DFT results

SevenNet-l3i5 (machine-learned potential) gives HfZrTi2N4 (space group Pmmm) (+1.6% biaxial strain in the (010) plane, other dimensions held) a strain energy of 10.27 meV atom⁻¹ and a mean biaxial stress (tension positive) of 9.090 GPa. GGA-PBE predicts that orthorhombic ordered Mg0.25Zn0.75O (space group No. 25) (-0.8% uniaxial strain parallel to [100]) has a strain energy of 0.311 meV atom⁻¹ and a longitudinal stress in uniaxial tension (+) or compression (−) of -0.951 GPa. MACE-MPA-0+D3(BJ) (machine-learned potential) predicts that trigonal ordered Ge0.25Si0.75O2 (space group No. 150) (-2% biaxial strain parallel to (0001)) has a strain energy of 2.995 meV atom⁻¹ and a mean biaxial stress (tension positive) of -1.542 GPa. rigid-ion Morse (force field) gives tetragonal Ba2ZrTiO6 (space group No. 123) (uniaxial ε_[110] = +2%, ε⊥ = 0) a strain energy of 4.977 meV atom⁻¹ and a longitudinal stress in uniaxial tension (+) or compression (−) of 5.630 GPa. GGA-PBE predicts that trigonal ordered Mg0.5Zn0.5O (space group No. 156) (+2% biaxial strain parallel to (0001)) has a strain energy of 5.715 meV atom⁻¹ and a mean biaxial stress (tension positive) of 3.692 GPa. PET-MAD-S 1.6 (machine-learned potential) predicts that Ta3NbC4 (space group Pmmm) (+1.5% uniaxial strain along [001]) has a strain energy of 2.017 meV atom⁻¹ and a longitudinal stress in uniaxial tension (+) or compression (−) of 3.966 GPa. PET-OMat-S (machine-learned potential) gives orthorhombic In2BiBr (space group No. 44) (+2.25% biaxial (001) strain at constant perpendicular cell length) (remark: doubtful: it relaxed to a cell whose proportions differ from the given one's by over 8%) a strain energy of 7.226 meV atom⁻¹ and a mean biaxial stress (tension positive) of 1.504 GPa. SevenNet-l3i5 (machine-learned potential) gives cubic Zn4WO7 (space group No. 216) (+2% biaxial (111) strain at constant perpendicular cell length) a strain energy of 10.12 meV atom⁻¹ and a mean biaxial stress (tension positive) of 5.694 GPa. MACE-MPA-0 (machine-learned potential) gives double perovskite Ba2ZnMoO6 (-2.25% biaxial strain parallel to (001)) a strain energy of 5.978 meV atom⁻¹ and a mean biaxial stress (tension positive) of -3.354 GPa. GFN1-xTB (tight binding) gives WMoSSe3 (space group P3m1) (+2% biaxial strain in the (0001) plane) a strain energy of 8.457 meV atom⁻¹ and a mean biaxial stress (tension positive) of 3.483 GPa. r2SCAN meta-GGA gives löllingite-type ruthenium diarsenide (+1.5% uniaxial strain parallel to [010]) a strain energy of 4.035 meV atom⁻¹ and a longitudinal stress in uniaxial tension (+) or compression (−) of 5.204 GPa. PET-OMat-S (machine-learned potential) gives corundum-type indium sesquioxide (+2.25% uniaxial strain parallel to [11-20]) a strain energy of 3.692 meV atom⁻¹ and a longitudinal stress in uniaxial tension (+) or compression (−) of 3.988 GPa. GGA-PBEsol gives ScInGaAlO6 (space group R3) (-3% biaxial strain in the (0001) plane) (remark: doubtful) a strain energy of 25.72 meV atom⁻¹. GGA-PBEsol gives wurtzite cadmium(II) telluride (space group No. 186) (+1.5% uniaxial strain parallel to [1-100]) a strain energy of 0.897 meV atom⁻¹ and a longitudinal stress in uniaxial tension (+) or compression (−) of 0.611 GPa. PET-OMat-S (machine-learned potential) gives monoclinic Zn2GeSiN4 (space group No. 4) (+3% biaxial strain parallel to (100)) a strain energy of 22.05 meV atom⁻¹ and a mean biaxial stress (tension positive) of 10.06 GPa. MACE-MPA-0 (machine-learned potential) gives tetragonal La3Ni2B2N3 (space group No. 139) (+2.4% biaxial (001) strain at constant perpendicular cell length) a strain energy of 13.79 meV atom⁻¹ and a mean biaxial stress (tension positive) of 6.080 GPa. PET-MAD-S 1.6 (machine-learned potential) gives cubic Tl3VSe4 (space group No. 217) (-4.5% biaxial strain parallel to (001)) a strain energy of 20.91 meV atom⁻¹ and a mean biaxial stress (tension positive) of -2.607 GPa. MACE-MPA-0 (machine-learned potential) gives trigonal Ba2SrZr2SnO9 (space group No. 156) (+2% biaxial (0001) strain at constant perpendicular cell length) a strain energy of 12.00 meV atom⁻¹ and a mean biaxial stress (tension positive) of 6.147 GPa. SevenNet-l3i5 (machine-learned potential) gives monoclinic Sn2Ge5Se7 (space group No. 12) (uniaxial ε_[001] = -3%, ε⊥ = 0) a strain energy of 5.265 meV atom⁻¹ and a longitudinal stress in uniaxial tension (+) or compression (−) of -2.321 GPa. GGA-PBEsol predicts that orthorhombic ordered Ge0.5Si0.5O2 (space group No. 65) (-1% uniaxial strain parallel to [100]) has a strain energy of 1.506 meV atom⁻¹ and a longitudinal stress in uniaxial tension (+) or compression (−) of -5.107 GPa. PET-OMat-S (machine-learned potential) gives orthorhombic HfSnS4 (space group No. 65) (-2% biaxial strain parallel to (001)) a strain energy of 6.158 meV atom⁻¹ and a mean biaxial stress (tension positive) of -2.145 GPa. PET-MAD-S 1.6 (machine-learned potential) predicts that orthorhombic ordered Zr0.5Ti0.5Ge (space group No. 38) (+2% biaxial strain parallel to (001)) has a strain energy of 9.589 meV atom⁻¹ and a mean biaxial stress (tension positive) of 4.174 GPa. MACE-MPA-0 (machine-learned potential) gives tetragonal Pt2CuAl (space group No. 123) (-1.5% uniaxial strain parallel to [110]) a strain energy of 2.512 meV atom⁻¹ and a longitudinal stress in uniaxial tension (+) or compression (−) of -3.939 GPa. GGA-PBE gives orthorhombic ordered InP0.4As0.6 (space group No. 44) (+1% biaxial strain parallel to (010)) a strain energy of 1.822 meV atom⁻¹ and a mean biaxial stress (tension positive) of 1.015 GPa.